Computed values

| Compound | Symmetry | Method | Result |
|---|---|---|---|
| Ba7Fe5Ge2O20 | R-3m | r2SCAN+U | Vzz(Ge) -8.19 ×10²¹ V/m²; asymmetry parameter of the electric field gradient at Ge 0.00; magnitude of the Ge quadrupole coupling constant 38.8 MHz; Ge NQR frequency ν_NQR (highest line) 6.47 MHz |
| Na4CaP6O18 | C2/c | r2SCAN meta-GGA | Vzz(Ca) -1.14 ×10²¹ V/m²; asymmetry parameter of the electric field gradient at Ca 0.97; magnitude of the Ca quadrupole coupling constant 1.13 MHz; Ca NQR frequency ν_NQR (highest line) 0.217 MHz |
| monoclinic ZnGa₆Al | C2/m | r2SCAN meta-GGA | Vzz(Zn) 3.93 ×10²¹ V/m²; asymmetry parameter of the electric field gradient at Zn 0.22; magnitude of the Zn quadrupole coupling constant 11.6 MHz; Zn NQR frequency ν_NQR (highest line) 3.45 MHz; Vzz(Al) 1.86 ×10²¹ V/m²; asymmetry parameter of the electric field gradient at Al 0.55 |
| monoclinic NaAgZrSe₃ | P2₁/m | r2SCAN meta-GGA | Vzz(Na) 0.38 ×10²¹ V/m²; asymmetry parameter of the electric field gradient at Na 0.35; magnitude of the Na quadrupole coupling constant 0.951 MHz; Na NQR frequency ν_NQR (highest line) 0.485 MHz; Vzz(Ag) -2.33 ×10²¹ V/m²; asymmetry parameter of the electric field gradient at Ag 0.89 |
| monoclinic Cu₆GaAl₃ | P2₁/m | r2SCAN meta-GGA | Vzz(Ga) 1.56 ×10²¹ V/m²; asymmetry parameter of the electric field gradient at Ga 0.35; magnitude of the Ga quadrupole coupling constant 6.43 MHz; Ga NQR frequency ν_NQR (highest line) 3.28 MHz |
| MnCoSi2 | P21 | r2SCAN meta-GGA | Vzz(Mn) -1.10 ×10²¹ V/m²; asymmetry parameter of the electric field gradient at Mn 0.99; magnitude of the Mn quadrupole coupling constant 8.80 MHz; Mn NQR frequency ν_NQR (highest line) 2.33 MHz; Vzz(Co) -1.48 ×10²¹ V/m²; asymmetry parameter of the electric field gradient at Co 0.34 |
| rhombohedral Ca₂Pt₆SiB | R3̄m | r2SCAN meta-GGA | Vzz(B) -0.10 ×10²¹ V/m²; asymmetry parameter of the electric field gradient at B 0.00; magnitude of the B quadrupole coupling constant 0.097 MHz; B NQR frequency ν_NQR (highest line) 0.049 MHz |
| monoclinic KCdSnBr₅ | C2/c | r2SCAN+rVV10 | Vzz(Sn) -7.88 ×10²¹ V/m²; asymmetry parameter of the electric field gradient at Sn 0.14 |
| tetragonal CaYNi₄Si₄ | P4/mmm | r2SCAN meta-GGA | Vzz(Ca) -0.75 ×10²¹ V/m²; asymmetry parameter of the electric field gradient at Ca 0.00; magnitude of the Ca quadrupole coupling constant 0.738 MHz; Ca NQR frequency ν_NQR (highest line) 0.158 MHz; Vzz(Y) -0.24 ×10²¹ V/m²; asymmetry parameter of the electric field gradient at Y 0.00 |
| Pd8Al2Sn | C2/m | r2SCAN meta-GGA | Vzz(Al) 1.21 ×10²¹ V/m²; asymmetry parameter of the electric field gradient at Al 0.79; magnitude of the Al quadrupole coupling constant 4.30 MHz; Al NQR frequency ν_NQR (highest line) 1.18 MHz; Vzz(Sn) -10.8 ×10²¹ V/m²; asymmetry parameter of the electric field gradient at Sn 0.14 |
| triclinic C₁₈H₃₆La₂O₁₈S₆ | P1̄ | r2SCAN+rVV10 | Vzz(La) 5.75 ×10²¹ V/m²; asymmetry parameter of the electric field gradient at La 0.70; magnitude of the La quadrupole coupling constant 28.6 MHz; La NQR frequency ν_NQR (highest line) 5.82 MHz |
| orthorhombic Ba₂PbPuS₅ | Cmc2₁ | r2SCAN+rVV10 | Vzz(Pb) -25.2 ×10²¹ V/m²; asymmetry parameter of the electric field gradient at Pb 0.89 |
| trigonal CoIr₂ | P3̄m1 | r2SCAN meta-GGA | Vzz(Co) -1.82 ×10²¹ V/m²; asymmetry parameter of the electric field gradient at Co 0.00; magnitude of the Co quadrupole coupling constant 18.5 MHz; Co NQR frequency ν_NQR (highest line) 3.97 MHz |
| Ba2PCl | R-3m | r2SCAN+rVV10 | Vzz(Cl) -1.39 ×10²¹ V/m²; asymmetry parameter of the electric field gradient at Cl 0.00; magnitude of the Cl quadrupole coupling constant 2.74 MHz; Cl NQR frequency ν_NQR (highest line) 1.37 MHz |
| cubic Ag₄InBi | F4̄3m | r2SCAN meta-GGA | Vzz(Ag) -10.0 ×10²¹ V/m²; asymmetry parameter of the electric field gradient at Ag 0.00; Vzz(In) 0.00 ×10²¹ V/m²; Vzz(Bi) 0.00 ×10²¹ V/m² |
| Co4Zn5 | I4/mmm | r2SCAN meta-GGA | Vzz(Co) -1.29 ×10²¹ V/m²; asymmetry parameter of the electric field gradient at Co 0.37; magnitude of the Co quadrupole coupling constant 13.1 MHz; Co NQR frequency ν_NQR (highest line) 2.76 MHz |
| TaAl | Cmmm | r2SCAN meta-GGA | Vzz(Ta) 18.0 ×10²¹ V/m²; asymmetry parameter of the electric field gradient at Ta 0.19; magnitude of the Ta quadrupole coupling constant 1382 MHz; Ta NQR frequency ν_NQR (highest line) 295 MHz; Vzz(Al) -2.65 ×10²¹ V/m²; asymmetry parameter of the electric field gradient at Al 0.14 |
| hexagonal EuGe₃ | P6₃/mmc | r2SCAN meta-GGA | Vzz(Eu) 4.38 ×10²¹ V/m²; asymmetry parameter of the electric field gradient at Eu 0.07; magnitude of the Eu quadrupole coupling constant 95.6 MHz; Eu NQR frequency ν_NQR (highest line) 28.6 MHz; Vzz(Ge) 6.56 ×10²¹ V/m²; asymmetry parameter of the electric field gradient at Ge 0.14 |
| tetragonal CaIn₈ | I4/mmm | r2SCAN meta-GGA | Vzz(Ca) 0.19 ×10²¹ V/m²; asymmetry parameter of the electric field gradient at Ca 0.00; magnitude of the Ca quadrupole coupling constant 0.188 MHz; Ca NQR frequency ν_NQR (highest line) 0.040 MHz |
| orthorhombic Cs₂TlTaO₄ | Imm2 | r2SCAN meta-GGA | Vzz(Cs) 8.91 ×10²¹ V/m²; asymmetry parameter of the electric field gradient at Cs 0.62; magnitude of the Cs quadrupole coupling constant 0.739 MHz; Cs NQR frequency ν_NQR (highest line) 0.152 MHz; Vzz(Tl) -23.3 ×10²¹ V/m²; asymmetry parameter of the electric field gradient at Tl 0.82 |
| monoclinic Tl₂Cr₂AsS₆ | C2/m | r2SCAN meta-GGA | Vzz(As) 0.79 ×10²¹ V/m²; asymmetry parameter of the electric field gradient at As 0.13; magnitude of the As quadrupole coupling constant 5.98 MHz; As NQR frequency ν_NQR (highest line) 3.00 MHz |
| orthorhombic Sr₄Rh₃Zn | Pmm2 | r2SCAN meta-GGA | Vzz(Zn) -7.44 ×10²¹ V/m²; asymmetry parameter of the electric field gradient at Zn 0.45; magnitude of the Zn quadrupole coupling constant 21.9 MHz; Zn NQR frequency ν_NQR (highest line) 6.35 MHz |
| rhombohedral BaNiSi₂ | R3̄m | r2SCAN meta-GGA | Vzz(Ba) -7.44 ×10²¹ V/m²; asymmetry parameter of the electric field gradient at Ba 0.00; magnitude of the Ba quadrupole coupling constant 42.5 MHz; Ba NQR frequency ν_NQR (highest line) 21.2 MHz; Vzz(Ni) -1.10 ×10²¹ V/m²; asymmetry parameter of the electric field gradient at Ni 0.00 |
| tetragonal Nb₄GaAl | P4/mcc | r2SCAN meta-GGA | Vzz(Nb) 4.15 ×10²¹ V/m²; asymmetry parameter of the electric field gradient at Nb 1; magnitude of the Nb quadrupole coupling constant 32.1 MHz; Nb NQR frequency ν_NQR (highest line) 4.90 MHz; Vzz(Ga) 6.60 ×10²¹ V/m²; asymmetry parameter of the electric field gradient at Ga 0.00 |